r2SCAN meta-GGA run on InGaAsP [R3m], (11-23) surface finished: surface energy per unit area = 0.71 J/m²
r²SCAN+rVV10 run on LuInO₃ (11-20) [#185] finished: surface energy per unit area = 1.23 J/m²
r²SCAN+rVV10 run on Sn₂Te₃ (0001) [#166] finished: surface energy per unit area = 0.18 J/m²
r2SCAN meta-GGA run on Sr₂Zr₇O₁₆ (11-23) [#148] finished: surface energy per unit area = 0.94 J/m²
r2SCAN meta-GGA run on Sc₅GeSe₅ (101) [#12] finished: surface energy per unit area = 0.62 J/m²
r²SCAN+rVV10 run on platinum(IV) sulfide (PtS₂) [#166], (0001) facet finished: surface energy per unit area = 0.17 J/m²
r²SCAN+rVV10 run on Hf3TiO8 [I-42m], (100) surface finished: surface energy per unit area = 1.83 J/m²
r²SCAN+rVV10 run on Y3As2S [Immm], (010) surface finished: surface energy per unit area = 0.90 J/m²